Formula	Symmetry	Theory	Remark	Elastic stiffness c44 [GPa]	Voigt-Reuss-Hill Poisson ratio ν$_{VRH}$	Longitudinal wave velocity of the polycrystalline aggregate [km s⁻¹]	Polycrystalline shear wave velocity [km s⁻¹]	Debye temperature from elastic wave velocities [K]
HfNi$_{2}$Ge	P6$_{3}$/mmc	MACE-MPA-0 (machine-learned potential)	-	78.28	0.288	5.168	2.821	386.3
AgGaO2	I-42d	PET-OMAD-S (machine-learned potential)	doubtful: the cell is unstable against strain in DFT	15.62	0.425	4.569	1.652	235.2